First-principles data

chalcopyrite ZnSiAs2 [I-42d], +2.4% uniaxial strain along [001] by DFT (PBEsol) -> volume per atom 21.6 Å³ per atom
orthorhombic Zr3VO [#63], spins ferromagnetic by DFT (PBEsol) -> volume per atom 16.6 Å³ per atom